Computed values

C impurity at an interstitial site in the Σ75 asymmetric GB of fcc Cu, θ = 52.2°, (3 -4 0)/(2 -11 10) (site at rank 3 of 70 in descending stability according to a machine-learned interatomic potential, solute atoms per area 1.04 nm⁻²) was studied in RPBE (remark: not checked against measurements; may depend on the cell's size), where its ΔE_seg (reference: solute at its most stable site in bulk Cu, negative = favourable) equals -0.54 eV.